YSi [Pm-3m]
functional: r2SCAN
remark: doubtful: it includes the strain energy of another functional's geometry
ΔE relative to Cmcm: 486.3 meV/atom

full-Heusler AlFeCo2
functional: PBE+D2
remark: doubtful: it includes the strain energy of another functional's geometry
ΔE relative to Cmcm: -25.27 meV/atom

hexagonal diamond Si [P63/mmc]
functional: LDA
ΔE relative to Cmcm: -89.59 meV/atom

SnTe [Pnma]
functional: rev-vdW-DF2
ΔE relative to Cmcm: -3.80 meV/atom

CuSe [P4/nmm]
functional: r2SCAN
remark: doubtful: it includes the strain energy of another functional's geometry
ΔE relative to Cmcm: 76.82 meV/atom

T-phase NbAgO3
functional: LDA
remark: doubtful: it includes the strain energy of another functional's geometry
ΔE relative to Cmcm: 6.68 meV/atom

ZrSrO3 [Imma]
functional: vdW-DF
ΔE relative to Cmcm: -1.30 meV/atom

CuO2 [P4_2/mnm]
functional: PBEsol
remark: doubtful: it includes the strain energy of another functional's geometry
ΔE relative to Cmcm: -40.15 meV/atom

tetragonal SrHfO3 [I4/mcm]
functional: PBEsol
ΔE relative to Cmcm: 2.07 meV/atom

beta-tin Ge [I41/amd]
functional: PBE
remark: doubtful: it includes the strain energy of another functional's geometry
ΔE relative to Cmcm: 144.3 meV/atom

AuO2 [P4_2/mnm]
functional: SevenNet-0 (machine-learned potential)
remark: doubtful: it includes the strain energy of another functional's geometry
ΔE relative to Cmcm: -92.32 meV/atom

tetragonal NbNaO3 [P4/mbm]
functional: r2SCAN
ΔE relative to Cmcm: 5.50 meV/atom

cubic TiCaO3 [Pm-3m], initial space group: Pm-3m
functional: SevenNet-l3i5 (machine-learned potential)
ΔE relative to Cmcm: 51.94 meV/atom

NaCl-type TlI
functional: LDA (VWN)
remark: doubtful: it includes the strain energy of another functional's geometry
ΔE relative to Cmcm: 14.62 meV/atom

HfSi2 [P6/mmm]
functional: PET-MAD-S 1.6 (machine-learned potential)
ΔE relative to Cmcm: 372.5 meV/atom

epsilon-MoO3
functional: PBEsol
remark: doubtful: it includes the strain energy of another functional's geometry
ΔE relative to Cmcm: -21.65 meV/atom

α-cristobalite SiO2 [P4_12_12]
functional: LDA
ΔE relative to Cmcm: -11.01 meV/atom

VCdO3 [Cmcm], initial space group Cmc21
functional: MACE-MPA-0 (machine-learned potential)
ΔE relative to Cmcm: 0.00 meV/atom

BaCuO2 [Cmmm]
functional: MACE-MPA-0 (machine-learned potential)
ΔE relative to Cmcm: 96.85 meV/atom

InI [F-43m]
functional: PBE
ΔE relative to Cmcm: 98.48 meV/atom

B3 AgCl
functional: r2SCAN
ΔE relative to Cmcm: 21.35 meV/atom

CuNaO2 [P4/mmm]
functional: SevenNet-l3i5 (machine-learned potential)
ΔE relative to Cmcm: 230.5 meV/atom

AlLaO3 [I4/mcm]
functional: MACE-MPA-0+D3(BJ) (machine-learned potential)
ΔE relative to Cmcm: -65.91 meV/atom

HgS [I4/mmm]
functional: PET-OMAD-S (machine-learned potential)
remark: doubtful: it includes the strain energy of another functional's geometry
ΔE relative to Cmcm: -89.89 meV/atom

CaSi [F-43m]
functional: revPBE
remark: doubtful: it includes the strain energy of another functional's geometry
ΔE relative to Cmcm: 1287 meV/atom

Ag2S [Cmcm], initialized in the P21/c phase
functional: PBEsol
remark: doubtful: it relaxed to a cell whose proportions differ from the given one's by over 8%
ΔE relative to Cmcm: 0.42 meV/atom

SrRuO3 [I4/mcm]
functional: rSCAN
remark: doubtful: it includes the strain energy of another functional's geometry
ΔE relative to Cmcm: -83.49 meV/atom

α-SnSe [Pnma]
functional: PBE
remark: doubtful: it includes the strain energy of another functional's geometry
ΔE relative to Cmcm: -6.36 meV/atom

GeS [F-43m]
functional: r2SCAN+rVV10
remark: doubtful: it includes the strain energy of another functional's geometry
ΔE relative to Cmcm: 389.4 meV/atom

HCrO2 [Pmn21]
functional: r2SCAN+rVV10
remark: not the ground state; doubtful: it includes the strain energy of another functional's geometry
ΔE relative to Cmcm: -45.87 meV/atom

ZrH4 [C2/c]
functional: rev-vdW-DF2
ΔE relative to Cmcm: 805.1 meV/atom

Ti2MgO5 [Pmmn]
functional: GFN1-xTB (tight binding)
ΔE relative to Cmcm: 103.2 meV/atom